DFT results

DFT-r2SCAN predicts that MgHf2TiN4 in P-3m1, #164 has a density of 9.39 g/cm³, an energy above competing phases of 25 meV/atom, a cohesive energy of 6.58 eV/atom and a states at Fermi level of 0.20 per eV per atom.
DFT-r2SCAN gives Ba7Ta6O21 in R-3m, #166 a density of 8.21 g/cm³, an energy above competing phases of 10 meV/atom, a cohesive energy of 6.84 eV/atom and a states at Fermi level of 0.11 per eV per atom.
r2SCANh gives La15MoO16Se4S8 in Pmm2, #25 a density of 5.55 g/cm³ and an energy above competing phases of 76 meV/atom.
r2SCAN+U+rVV10 predicts that NaFe(CO3)(SeO3) in R3, #146 has a density of 3.87 g/cm³ and an energy above competing phases of 56 meV/atom.
DFT-r2SCAN predicts that LuScN2 in R-3m has a density of 8.31 g/cm³, an energy above competing phases of 25 meV/atom and a cohesive energy of 6.56 eV/atom.
DFT-r2SCAN predicts that Ti9Ta3Sn3C8Bi3 in Pm, #6 has a density of 8.44 g/cm³, a cohesive energy of 6.22 eV/atom and a states at Fermi level of 0.45 per eV per atom.
DFT-r2SCAN gives CdAlAsTe in Pmn21, #31 a density of 5.04 g/cm³, an energy above competing phases of 66 meV/atom and a cohesive energy of 2.98 eV/atom.
r2SCAN+D4 predicts that YTe3 in Cmcm, #63 has a density of 6.49 g/cm³, an energy above competing phases of -16 meV/atom and a states at Fermi level of 0.20 per eV per atom.